Simulation summary

cyclic C(C(CH3)2)CH(O)CHC(CH2)CHCH adsorbed on Ru(0001)
functional: rev-vdW-DF2
remark: this method missed its lab check
E_form (ref. CH4(g), H2O(g), H2(g)): 7.23 eV